DFT-HSE06 predicts that a neutral In monovacancy in K3InBr4 (space group I4/mmm) (32-atom cell) has a calculated largest eigenvalue gap in the neighborhood of the Fermi level of 1.843 eV, a calculated energy of the lowest unoccupied state relative to the highest occupied state of 0.826 eV, a total spin magnetic moment of the cell of 1 μ_B and a largest atomic spin magnetic moment of 0.391 μ_B.

RS-DDH predicts that MgCu2SiSe4 (space group I-42m) has a calculated largest eigenvalue gap in the neighborhood of the Fermi level of 1.845 eV and a calculated energy of the lowest unoccupied state relative to the highest occupied state of 1.845 eV.